Computed values

Compound, Symmetry, Case, observed, Theory, Remark, Result
Nb5SiB2 T2 phase, -, -, "band gap 0 eV (Mo5SiB2 type (T2 phase), a metal, no gap)", r2SCAN, -, theoretical band gap 0.00 eV
MgHfN2, I41/amd, -, -, derived from a search for surface states (r2SCAN), may differ on a face or cut of like energy, share of the crystal's semilocal gap that the face keeps 82 %
ZnTiF6, R-3, -, -, DD-r2SCANH with spin-orbit coupling, -, excess of the least direct gap over the band gap by DD-r2SCANH 0.03 eV
Fe6CoIn, P4/mmm, -, -, r2SCAN, -, largest atomic moment 2.88 μB; magnetisation 2.05 T; size of the spin polarisation at Fermi level 11 %; lead of parallel spins over the best other order 96 meV per magnetic atom
Ca2Zn3Ga, Cm, (001) surface, -, r2SCAN, -, adsorption energy of whole N2 in r2SCAN -0.25 eV
Mn4Fe2Ga3, I4/mmm, -, -, r2SCAN, -, formation energy -0.08 eV per atom
SrCaZn2, Pmc21, (010) surface plane, -, r2SCAN, -, work function 2.68 eV
ZrTiAl, P63/mmc, -, -, r2SCAN+rVV10, -, net magnetic moment 0.00 μB per atom
CuInSnSe4, I-4, -, -, HSE06+D3, -, net magnetic moment 0.00 μB per atom
LaGaTe2, R-3m, -, -, r2SCAN, -, density 5.54 g/cm³; energy above competing phases 143 meV/atom; cohesive energy 3.97 eV/atom
Zr5Ge2Te2, Cmce, -, -, r2SCAN, -, theoretical band gap 0.00 eV
MgGa2SiN4, I-42m, interstitial O, -, the study of a defect in HSE06 (with r2SCAN's lattice and size correction), -, "defect's donor level by HSE06, below the conduction-band bottom 3.62 eV; defect's acceptor level by HSE06, above the valence-band top 3.06 eV; defect's deepest level by HSE06, from the nearer band edge 1.13 eV"
Pb2Zn(BO3)2, C2/m, -, -, r2SCAN, -, volume 12.0 Å³ per atom
NiRhAs, P4/nmm, -, -, r2SCAN, -, net magnetic moment 0.00 μB per atom
CsLuCdTe3, Cmcm, -, -, DD-r2SCANH with spin-orbit coupling, -, theoretical band gap 2.39 eV
Ag16Zn8Sn7VTe8S24, Cm, (001) surface plane, -, r2SCAN+rVV10, -, surface energy 0.70 J/m²
BeGeAs2, I-42d, (110) surface plane, -, RPBE, -, adsorption energy of H by RPBE -0.05 eV
Ag3InI6, C2, (100) surface plane, -, r2SCAN+rVV10, -, surface energy 0.19 J/m²
SrPdGa3, Cmcm, face: (0 1 0), -, "a learned potential, on slabs that it relaxed and DFT didn't", -, "mean surface energy of the equilibrium shape, from slabs that a learned potential relaxed and DFT didn't 1.12 J/m²; share of the equilibrium shape on its main form of face, from slabs that a learned potential relaxed and DFT didn't 24 %; flatness of the equilibrium shape, from slabs that a learned potential relaxed and DFT didn't 1.008; elongation of the equilibrium shape, from slabs that a learned potential relaxed and DFT didn't 1; sphericity of the equilibrium shape, from slabs that a learned potential relaxed and DFT didn't 0.97; share of the equilibrium shape on {010}, from slabs that a learned potential relaxed and DFT didn't 2 %"
Sn2P2S6, R-3, no spin, -, HSE06+D3, -, formation energy -0.36 eV per atom
V5S8, C2/m, -, -, r2SCAN+rVV10, -, net magnetic moment 0.00 μB per atom
Sr3(BO3)2, Pnnm, interstitial H, -, "derived from the study of a defect (r2SCAN, against HSE06's band edges), and from the study of self-trapping (r2SCAN, with the carrier's self-interaction removed)", -, cost of replacing a hole by a proton -0.59 eV
KLaTiO4, P4/nmm, (001) surface, -, "HSE06, as a correction to r2SCAN+rVV10", -, ionisation energy by HSE06 4.78 eV; electron affinity by HSE06 0.63 eV
Ba2MnI6, P21/c, -, -, r2SCAN+U+rVV10, -, volume 39.9 Å³ per atom